Computed values

r2SCAN+rVV10 run on CaGa2Te4 [Cccm] finished: κL along the highest-κ direction at 300 K (r2SCAN, BTE) = 2.26 W/(m·K)
r2SCANh run on ilmenite-type ZnSnO3 [R-3] finished: total magnetic moment per atom = 0.00 μB per atom
r²SCAN run on BaCa2UN4 [Fmm2] finished: average volume per atom = 16.9 Å^3/atom
HSE run on Sn3MoO6 [C2/c] finished: calculated bandgap = 2.20 eV
Boltzmann equation in r2SCAN run on double perovskite LiPr2OsO6 finished: ratio of coherence conductivity κc to total lattice thermal conductivity κL at 300 K (BTE with the r2SCAN functional) = 9.21 %, mean relative phonon linewidth at 300 K (r2SCAN) = 3.1 %
r²SCAN run on Mg4Pt2Ag [R-3m] finished: volumetric mass density = 7.85 g/cm3, energy above the convex hull of competing phases = 6 meV/atom, E_coh = 3.65 eV atom⁻¹, DOS(EF) = 0.35 per eV per atom
r²SCAN run on GdSnTe [P4/nmm] (remark: the magnetic order is undecided) finished: total magnetic moment per atom = 0.00 μB per atom
r2SCAN+rVV10 run on shandite-type Rh3Sn2S2 finished: volumetric mass density = 8.25 g/cm3, energy above the convex hull of competing phases = 13 meV/atom, E_coh = 4.94 eV atom⁻¹, DOS(EF) = 0.54 per eV per atom; vs experiment: density 8.243 g/cm³ (trigonal, X-ray density)
HSEsol run on ZrPtSn [F-43m] finished: average volume per atom = 20.9 Å^3/atom
r²SCAN run on HfNi12Zn3 [Im-3m] finished: median-to-maximum ratio of the plasma frequencies along the three principal axes = 1, solar absorptance αs (flat surface) = 35 %, light transmittance τv of a layer of thickness 10 nm under daylight illumination = 18 %, localized surface plasmon resonance quality factor −ε1/ε2 at 633 nm = 0.37, optical reflectance for 633 nm light = 66 %, difference in reflectivity between polarization directions at a wavelength of 633 nm = 0 points
r²SCAN run on CuBe2 [Fddd] finished: total magnetic moment per atom = 0.00 μB per atom
HSE run on Ag3SbTe3 [R3c] finished: calculated bandgap = 1.00 eV
r²SCAN run on CaNi3Zn2 [P6/mmm] finished: phonon-limited resistivity at 300 K along the most conductive direction (r2SCAN, with any spin-orbit correction) = 5.29 μΩ-cm
GGA-PBEsol run on YCrB4 [Pbam], (010) surface finished: surface energy per unit area = 3.18 J m-2
r²SCAN run on Hf2Ni2P3 (100) surface [C2/m], spin-paired calculation finished: WF = 4.71 eV
r²SCAN run on LiHfAu4 [C2/m] finished: total magnetic moment per atom = 0.00 μB per atom
HSE run on Mg4CdSe5 [R3m] finished: κL along a at 300 K (HSE06, BTE) = 11.95 W/(m·K), b-axis lattice thermal conductivity at 300 K (HSE06, phonon BTE) = 11.95 W/(m·K), c-axis κl at T = 300 K obtained by solving the BTE at the HSE06 level = 5.39 W/(m·K), phonon mean free path at which the normalized cumulative κL reaches 0.5 (BTE with HSE06, T = 300 K) = 64.4 nm, direction-averaged LTC in the isotopically pure limit at 300 K (phonon BTE at the HSE06 level) = 10.34 W/(m·K), four-phonon scattering rate normalized to the total rate for heat-carrying phonons at 300 K (BTE at the HSE06 level) = 15.4 %
GGA-PBEsol run on LaRhSn [P-62m] finished: ω_log (with SOC) = 11.3 meV, λL (clean limit, with SOC) = 99 nm, ξ_clean (incl. spin-orbit coupling) = 57 nm, relative spread of the superconducting gap Δk across the Fermi surface with spin–orbit coupling (SOC) = 39 %, λep⟨(ħω)²⟩ including spin–orbit effects = 116 meV²
r²SCAN run on Ag2FeSnS4 [I-4] finished: total magnetic moment per atom = 0.00 μB per atom
r²SCAN run on Gd3AlO6 (110) surface [Cmc21] finished: surface energy per unit area = 1.07 J m-2
r2SCAN+rVV10 run on Cu2MgSiSe3S [Cm] finished: modulus of elasticity in shear = 27 GPa, Young's modulus = 72 GPa
r²SCAN run on orthorhombic CaTiO3 [Pnma] finished: κL along the highest-κ direction at 300 K (r2SCAN, BTE) = 3.46 W/(m·K)
phonons alone in PBEsol, at 300 K run on Y3Mg2Ru [P4/mmm] finished: electron λ_mfp(300 K) = 5.4 nm
r²SCAN run on Zr4AsTe5 [C2/m] finished: formation energy from the elements = -1.07 eV atom⁻¹